HSE run on CaPdTeO6 (P-31c), (10-12) surface, ending in 2 O over 2 O and PdTe, from the bulk band edges finished: VBM depth below vacuum = 8.35 eV
r2SCAN+U run on orthorhombic TaMnBa4O8 (No. 65), (111) surface plane, O-terminated, with 2 Ba beneath, from the bulk band edges finished: VBM depth below vacuum = 2.74 eV